First-principles data

r2SCAN+rVV10 predicts that Ta0.56Pb0.29Ti0.08Ge0.07O1.99 glass (remark: a learned potential made the glass; this method failed its lab check; its conductivities tend to be low) has a Allen-Feldman thermal conductivity (600 K) of 0.648 W/(m K). r2SCAN+rVV10 gives Ag0.22In0.07Se0.71 glass (remark: a learned potential made the glass; this method failed its lab check; its conductivities tend to be low) a Allen-Feldman thermal conductivity (100 K) of 0.165 W/(m K), a Allen-Feldman thermal conductivity (150 K) of 0.173 W/(m K), a Allen-Feldman thermal conductivity (200 K) of 0.177 W/(m K), a Allen-Feldman thermal conductivity (250 K) of 0.178 W/(m K), a Allen-Feldman thermal conductivity (400 K) of 0.180 W/(m K) and a Allen-Feldman thermal conductivity (500 K) of 0.180 W/(m K). r2SCAN+rVV10 gives amorphous Nb39Hf33Zr28 oxide (remark: a learned potential made the glass; this method failed its lab check; its conductivities tend to be low) a Allen-Feldman thermal conductivity (600 K) of 1.03 W/(m K). r2SCAN+rVV10 gives amorphous Si61Ca39 oxynitride with 45% N (remark: a learned potential made the glass; this method failed its lab check; its conductivities tend to be low) a Allen-Feldman thermal conductivity (100 K) of 0.462 W/(m K), a Allen-Feldman thermal conductivity (150 K) of 0.651 W/(m K), a Allen-Feldman thermal conductivity (200 K) of 0.780 W/(m K), a Allen-Feldman thermal conductivity (250 K) of 0.870 W/(m K), a Allen-Feldman thermal conductivity (400 K) of 1.02 W/(m K) and a Allen-Feldman thermal conductivity (500 K) of 1.08 W/(m K). r2SCAN+rVV10 predicts that Ga0.36In0.32Zn0.32Ox glass (remark: a learned potential made the glass; this method failed its lab check; its conductivities tend to be low) has a Allen-Feldman thermal conductivity (600 K) of 0.863 W/(m K). r2SCAN+rVV10 predicts that amorphous Zn55Sn30Ga15 oxide (remark: a learned potential made the glass; this method failed its lab check; its conductivities tend to be low) has a Allen-Feldman thermal conductivity (100 K) of 0.450 W/(m K), a Allen-Feldman thermal conductivity (150 K) of 0.588 W/(m K), a Allen-Feldman thermal conductivity (200 K) of 0.681 W/(m K), a Allen-Feldman thermal conductivity (250 K) of 0.745 W/(m K), a Allen-Feldman thermal conductivity (400 K) of 0.842 W/(m K) and a Allen-Feldman thermal conductivity (500 K) of 0.871 W/(m K). r2SCAN+rVV10 predicts that amorphous In88W12 oxide (remark: a learned potential made the glass; this method failed its lab check; its conductivities tend to be low) has a Allen-Feldman thermal conductivity (600 K) of 0.825 W/(m K). r2SCAN+rVV10 gives Sn0.56In0.24Si0.12W0.08O1.96 glass (remark: a learned potential made the glass; this method failed its lab check; its conductivities tend to be low) a Allen-Feldman thermal conductivity (100 K) of 0.383 W/(m K), a Allen-Feldman thermal conductivity (150 K) of 0.500 W/(m K), a Allen-Feldman thermal conductivity (200 K) of 0.580 W/(m K), a Allen-Feldman thermal conductivity (250 K) of 0.634 W/(m K), a Allen-Feldman thermal conductivity (400 K) of 0.721 W/(m K) and a Allen-Feldman thermal conductivity (500 K) of 0.747 W/(m K). r2SCAN+rVV10 predicts that amorphous Sb36Te42Se22 (remark: a learned potential made the glass; this method failed its lab check; its conductivities tend to be low) has a Allen-Feldman thermal conductivity (600 K) of 0.166 W/(m K). r2SCAN+rVV10 predicts that silicon aluminum zirconium oxynitride glass (Al/(Si+Al+Zr) = 0.35, Zr/(Si+Al+Zr) = 0.09, N/(N+O) = 0.34) (remark: a learned potential made the glass; this method failed its lab check; its conductivities tend to be low) has a Allen-Feldman thermal conductivity (600 K) of 1.34 W/(m K). r2SCAN+rVV10 predicts that Zn0.6Ga0.2W0.2O1.5 glass (remark: a learned potential made the glass; this method failed its lab check; its conductivities tend to be low) has a Allen-Feldman thermal conductivity (100 K) of 0.398 W/(m K), a Allen-Feldman thermal conductivity (150 K) of 0.508 W/(m K), a Allen-Feldman thermal conductivity (200 K) of 0.581 W/(m K), a Allen-Feldman thermal conductivity (250 K) of 0.631 W/(m K), a Allen-Feldman thermal conductivity (400 K) of 0.711 W/(m K) and a Allen-Feldman thermal conductivity (500 K) of 0.736 W/(m K). r2SCAN+rVV10 predicts that aluminum hafnium zirconium oxynitride glass (Hf/(Al+Hf+Zr) = 0.13, Zr/(Al+Hf+Zr) = 0.11, N/(N+O) = 0.37) (remark: a learned potential made the glass; this method failed its lab check; its conductivities tend to be low) has a Allen-Feldman thermal conductivity (100 K) of 0.410 W/(m K), a Allen-Feldman thermal conductivity (150 K) of 0.641 W/(m K), a Allen-Feldman thermal conductivity (200 K) of 0.822 W/(m K), a Allen-Feldman thermal conductivity (250 K) of 0.959 W/(m K), a Allen-Feldman thermal conductivity (400 K) of 1.19 W/(m K) and a Allen-Feldman thermal conductivity (500 K) of 1.27 W/(m K). r2SCAN+rVV10 predicts that amorphous Al81Si19 oxide (remark: a learned potential made the glass; this method failed its lab check; its conductivities tend to be low) has a Allen-Feldman thermal conductivity (100 K) of 0.517 W/(m K), a Allen-Feldman thermal conductivity (150 K) of 0.813 W/(m K), a Allen-Feldman thermal conductivity (200 K) of 1.04 W/(m K), a Allen-Feldman thermal conductivity (250 K) of 1.21 W/(m K), a Allen-Feldman thermal conductivity (400 K) of 1.50 W/(m K) and a Allen-Feldman thermal conductivity (500 K) of 1.59 W/(m K). r2SCAN+rVV10 predicts that Si0.61B0.28Al0.11O1.81 glass (remark: a learned potential made the glass; the cells have voids; this method failed its lab check; its conductivities tend to be low) has a Allen-Feldman thermal conductivity (600 K) of 1.01 W/(m K). r2SCAN+rVV10 predicts that amorphous Si73Al27 oxynitride with 73% N (remark: a learned potential made the glass; this method failed its lab check; its conductivities tend to be low) has a Allen-Feldman thermal conductivity (600 K) of 1.75 W/(m K). r2SCAN+rVV10 predicts that amorphous GeSe4 (remark: a learned potential made the glass; this method failed its lab check; its conductivities tend to be low) has a Allen-Feldman thermal conductivity (100 K) of 0.119 W/(m K), a Allen-Feldman thermal conductivity (150 K) of 0.126 W/(m K), a Allen-Feldman thermal conductivity (200 K) of 0.129 W/(m K), a Allen-Feldman thermal conductivity (250 K) of 0.131 W/(m K), a Allen-Feldman thermal conductivity (400 K) of 0.133 W/(m K) and a Allen-Feldman thermal conductivity (500 K) of 0.134 W/(m K). r2SCAN+rVV10 gives Hf0.67Ti0.27Zn0.06O1.94 glass (remark: a learned potential made the glass; this method failed its lab check; its conductivities tend to be low) a Allen-Feldman thermal conductivity (600 K) of 1.01 W/(m K). r2SCAN+rVV10 predicts that As0.37Te0.63 glass (remark: a learned potential made the glass; this method failed its lab check; its conductivities tend to be low) has a Allen-Feldman thermal conductivity (100 K) of 0.122 W/(m K), a Allen-Feldman thermal conductivity (150 K) of 0.126 W/(m K), a Allen-Feldman thermal conductivity (200 K) of 0.128 W/(m K), a Allen-Feldman thermal conductivity (250 K) of 0.128 W/(m K), a Allen-Feldman thermal conductivity (400 K) of 0.129 W/(m K) and a Allen-Feldman thermal conductivity (500 K) of 0.129 W/(m K). r2SCAN+rVV10 predicts that La0.61Y0.39O1.5 glass (remark: a learned potential made the glass; this method failed its lab check; its conductivities tend to be low) has a Allen-Feldman thermal conductivity (600 K) of 0.808 W/(m K). r2SCAN+rVV10 predicts that Zr0.67Al0.33O1.83 glass (remark: a learned potential made the glass; this method failed its lab check; its conductivities tend to be low) has a Allen-Feldman thermal conductivity (100 K) of 0.476 W/(m K), a Allen-Feldman thermal conductivity (150 K) of 0.696 W/(m K), a Allen-Feldman thermal conductivity (200 K) of 0.860 W/(m K), a Allen-Feldman thermal conductivity (250 K) of 0.978 W/(m K), a Allen-Feldman thermal conductivity (400 K) of 1.17 W/(m K) and a Allen-Feldman thermal conductivity (500 K) of 1.23 W/(m K). r2SCAN+rVV10 predicts that Ge0.55Si0.45O2 glass (remark: a learned potential made the glass; the cells have voids; this method failed its lab check; its conductivities tend to be low) has a Allen-Feldman thermal conductivity (100 K) of 0.393 W/(m K), a Allen-Feldman thermal conductivity (150 K) of 0.499 W/(m K), a Allen-Feldman thermal conductivity (200 K) of 0.562 W/(m K), a Allen-Feldman thermal conductivity (250 K) of 0.605 W/(m K), a Allen-Feldman thermal conductivity (400 K) of 0.681 W/(m K) and a Allen-Feldman thermal conductivity (500 K) of 0.708 W/(m K). r2SCAN+rVV10 predicts that Zr0.57Si0.26Hf0.17O2 glass (remark: a learned potential made the glass; this method failed its lab check; its conductivities tend to be low) has a Allen-Feldman thermal conductivity (100 K) of 0.410 W/(m K), a Allen-Feldman thermal conductivity (150 K) of 0.580 W/(m K), a Allen-Feldman thermal conductivity (200 K) of 0.703 W/(m K), a Allen-Feldman thermal conductivity (250 K) of 0.792 W/(m K), a Allen-Feldman thermal conductivity (400 K) of 0.937 W/(m K) and a Allen-Feldman thermal conductivity (500 K) of 0.984 W/(m K). r2SCAN+rVV10 predicts that Al0.64Y0.36O1.5 glass (remark: a learned potential made the glass; this method failed its lab check; its conductivities tend to be low) has a Allen-Feldman thermal conductivity (600 K) of 1.23 W/(m K). r2SCAN+rVV10 predicts that Sn0.09Sb0.16Se0.75 glass (remark: a learned potential made the glass; this method failed its lab check; its conductivities tend to be low) has a Allen-Feldman thermal conductivity (100 K) of 0.133 W/(m K), a Allen-Feldman thermal conductivity (150 K) of 0.140 W/(m K), a Allen-Feldman thermal conductivity (200 K) of 0.143 W/(m K), a Allen-Feldman thermal conductivity (250 K) of 0.145 W/(m K), a Allen-Feldman thermal conductivity (400 K) of 0.147 W/(m K) and a Allen-Feldman thermal conductivity (500 K) of 0.147 W/(m K). r2SCAN+rVV10 predicts that Si–S glass (50 at.% Si and 50 at.% S) (remark: a learned potential made the glass; this method failed its lab check; its conductivities tend to be low) has a Allen-Feldman thermal conductivity (100 K) of 0.227 W/(m K), a Allen-Feldman thermal conductivity (150 K) of 0.276 W/(m K), a Allen-Feldman thermal conductivity (200 K) of 0.304 W/(m K), a Allen-Feldman thermal conductivity (250 K) of 0.322 W/(m K), a Allen-Feldman thermal conductivity (400 K) of 0.347 W/(m K) and a Allen-Feldman thermal conductivity (500 K) of 0.353 W/(m K). r2SCAN+rVV10 predicts that hafnium aluminum lanthanum oxynitride glass (Al/(Hf+Al+La) = 0.18, La/(Hf+Al+La) = 0.08, N/(N+O) = 0.25) (remark: a learned potential made the glass; this method failed its lab check; its conductivities tend to be low) has a Allen-Feldman thermal conductivity (600 K) of 0.914 W/(m K). r2SCAN+rVV10 predicts that Zr0.67Ta0.33O2.17 glass (remark: a learned potential made the glass; this method failed its lab check; its conductivities tend to be low) has a Allen-Feldman thermal conductivity (600 K) of 1.08 W/(m K). r2SCAN+rVV10 predicts that silicon zirconium oxynitride glass (Zr/(Si+Zr) = 0.16, N/(N+O) = 0.79) (remark: a learned potential made the glass; this method failed its lab check; its conductivities tend to be low) has a Allen-Feldman thermal conductivity (600 K) of 1.37 W/(m K). r2SCAN+rVV10 gives amorphous Ge31Sb30Se34S5 (remark: a learned potential made the glass; this method failed its lab check; its conductivities tend to be low) a Allen-Feldman thermal conductivity (100 K) of 0.147 W/(m K), a Allen-Feldman thermal conductivity (150 K) of 0.155 W/(m K), a Allen-Feldman thermal conductivity (200 K) of 0.159 W/(m K), a Allen-Feldman thermal conductivity (250 K) of 0.160 W/(m K), a Allen-Feldman thermal conductivity (400 K) of 0.162 W/(m K) and a Allen-Feldman thermal conductivity (500 K) of 0.162 W/(m K). r2SCAN+rVV10 gives Zr0.51Al0.3Y0.19O1.75 glass (remark: a learned potential made the glass; this method failed its lab check; its conductivities tend to be low) a Allen-Feldman thermal conductivity (600 K) of 1.19 W/(m K). r2SCAN+rVV10 predicts that Si0.55K0.23Mg0.22O1.44 glass (remark: a learned potential made the glass; this method failed its lab check; its conductivities tend to be low) has a Allen-Feldman thermal conductivity (100 K) of 0.392 W/(m K), a Allen-Feldman thermal conductivity (150 K) of 0.531 W/(m K), a Allen-Feldman thermal conductivity (200 K) of 0.625 W/(m K), a Allen-Feldman thermal conductivity (250 K) of 0.691 W/(m K), a Allen-Feldman thermal conductivity (400 K) of 0.804 W/(m K) and a Allen-Feldman thermal conductivity (500 K) of 0.844 W/(m K). r2SCAN+rVV10 predicts that Hf0.67Si0.27Zr0.06O2 glass (remark: a learned potential made the glass; this method failed its lab check; its conductivities tend to be low) has a Allen-Feldman thermal conductivity (100 K) of 0.341 W/(m K), a Allen-Feldman thermal conductivity (150 K) of 0.463 W/(m K), a Allen-Feldman thermal conductivity (200 K) of 0.558 W/(m K), a Allen-Feldman thermal conductivity (250 K) of 0.628 W/(m K), a Allen-Feldman thermal conductivity (400 K) of 0.749 W/(m K) and a Allen-Feldman thermal conductivity (500 K) of 0.789 W/(m K).